Simulation summary

The etch step *Ga + *AsH + HF(g) + HF(g) → *Ga-F + *AsH-H + HF(g) (HF splitting its H-F bond over Ga and AsH, with a second HF as the proton's relay) on GaAs(110), with one OH on each top Ga and one H on each top As (1.35 nm² cell) was studied in r²SCAN+rVV10 (remark: the surface is metastable, as it has a lower form), where its r(Ga–F) for the newly formed bond, product equals 1.79 angstrom and its r(As–H) for the newly formed bond, product equals 1.54 angstrom.